Calculated properties

ferroelectric Pca2_1 Hf$_{0.5}$Zr$_{0.5}$O$_{2}$(111) film sandwiched between Ru(0001) electrodes under short-circuit conditions, d = 6 cation planes, ordered cation sublattice, hcp Ru strained to be commensurate with the film, one domain, abrupt junctions, P referred to cubic fluorite, added O to outermost cation ratio of 1/2 at the top junction, P↓ (away from the top)
functional: r2SCAN+rVV10
remark: not checked against measurements
E$_{⊥}$ in the film (normal to the film plane, negative if opposing P): -1.8 MV/cm

tetragonal (P4mm) PbTiO$_{3}$(001) sandwiched between short-circuited Pt(001) electrodes, 17 cation planes thick, ending in PbO, fcc Pt strained to fit the film, single domain, with Ba in place of all the outermost cations at its top interface, polarized toward the top interface
functional: r2SCAN+rVV10
remark: not checked against measurements; carriers spilled into the film in r2SCAN+rVV10, so barriers and fields reflect a pinned band edge, not the interface
E$_{⊥}$ in the film (normal to the film plane, negative if opposing P): -3.8 MV/cm

W(110)/P21/c-Hf$_{0.5}$Zr$_{0.5}$O$_{2}$(001)/W(110) heterostructure in short circuit, 8 cation planes thick, ordered alloy, clamped to the polar phase's lattice, twofold axis a along the polar phase's long axis, bcc W strained to fit the film, abrupt single-domain model
functional: RPBE on r2SCAN+rVV10 geometries
remark: not checked against measurements
magnitude of the film's internal electric field along the surface normal: 0.0 MV/cm

tetragonal (P4mm) BaTiO$_{3}$(001) sandwiched between RuO$_{2}$-terminated SrRuO$_{3}$(001) electrodes under short-circuit conditions, 17 cation planes thick, ending in BaO, cubic perovskite SrRuO3 strained to fit the film, abrupt single-domain model, with Pb in place of all the outermost cations at its top interface, polarized toward the top interface
functional: PBEsol on r2SCAN+rVV10 geometries
remark: not checked against measurements; sensitive to spin; a band edge may be pinned at the Fermi level
E$_{⊥}$ in the film (normal to the film plane, negative if opposing P): -2.1 MV/cm

polar Pca2_1 Hf$_{0.5}$Zr$_{0.5}$O$_{2}$(001) slab between the N faces of two MoN(0001) electrodes shorted together, thickness = 8 cation planes, ordered alloy configuration, misfit strain applied to the NiAs-type MoN electrodes, abrupt interfaces and a single domain assumed, polarization w.r.t. nonpolar cubic fluorite
functional: LDA on r2SCAN+rVV10 geometries
remark: not checked against measurements; the electrode is strained by up to 8.1%; an electrode reconstructed
E$_{⊥}$ in the film (normal to the film plane, negative if opposing P): 1.9 MV/cm

ferroelectric Pca2_1 Hf$_{0.5}$Zr$_{0.5}$O$_{2}$(001) film sandwiched between Mo(110) electrodes under short-circuit conditions, 8 cation planes thick, ordered alloy, bcc Mo strained to fit the film, abrupt single-domain model, polarization counted from cubic fluorite, with 1 O removed for each outermost cation at its top interface, polarized toward the top interface
functional: PBEsol on r2SCAN+rVV10 geometries
remark: not checked against measurements
E$_{⊥}$ in the film (normal to the film plane, negative if opposing P): -4.9 MV/cm

a shorted capacitor of tetragonal (P4mm) PbTiO3 (001) between RuO2-ended SrRuO3(001) electrodes, 17 cation planes thick, ending in PbO, cubic perovskite SrRuO3 strained to fit the film, abrupt single-domain model, with Sr in place of all the outermost cations at its top interface, polarized away from the top interface
functional: r2SCAN+rVV10
remark: not checked against measurements; sensitive to spin; a band edge is near the Fermi level in r2SCAN+rVV10, so carriers may spill into the film
E$_{⊥}$ in the film (normal to the film plane, negative if opposing P): -4.6 MV/cm